{"formula": "m-zirconia", "case": "fluorine–vacancy complex (F_O–V_O), charge 0, spin 1/2, on the O site with 4 Zr at a mean 2.21 Å and the O site with 3 Zr at a mean 2.09 Å, about C1 symmetry, nucleus: Zr with 6 O at 2.09 to 2.26 Å, 3.34 Å from the atom with the most spin", "xc": "r2SCAN on HSE06 geometries", "remark": "hardly checked against measurements for such a metal; the orbital term is left out, and may be large; the isotropic part lacks core polarization; in a test radical the isotropic part was over 25% off the all-electron value", "⁹¹Zr anisotropic hyperfine coupling constant b (A∥ = a + 2b) [MHz]": -6.53}